Calculations on the (100) surface plane of B1 La1 Ni1 P1 (P4/nmm, no. 129) (12.1 Å film) with DFT-r2SCAN yield a surface energy per unit area of 1.13 J/m^2.

Calculations on Hf1 Si1 Ta1 (Pnma, no. 62) with DFT-PBEsol yield a mean density of states in a window of roughly ±0.4 eV centred on EF of 0.500 states/eV per atom.